Cd2MgSeSTe (space group Cm), (001) plane strained biaxially by +3% by PET-OMat-S+D3(BJ) (machine-learned potential) => E_strain 8.036 meV/atom, average in-plane normal stress (+ tensile, − compressive) 1.517 GPa
cubic BAs, uniaxially strained by -1.5% along [001] by PET-MAD-S 1.6 (machine-learned potential) => E_strain 1.975 meV/atom, axial stress under uniaxial loading (tensile positive) -3.180 GPa
TeO3 (space group R-3c), +0.8% uniaxial strain along [0001] by GGA-PBEsol => E_strain 0.404 meV/atom, axial stress under uniaxial loading (tensile positive) 1.436 GPa
In2Bi2Se5 (space group P-3m1), -4.5% biaxial strain in the (0001) plane by SevenNet-0+D3(BJ) (machine-learned potential) => E_strain 18.37 meV/atom, average in-plane normal stress (+ tensile, − compressive) -2.453 GPa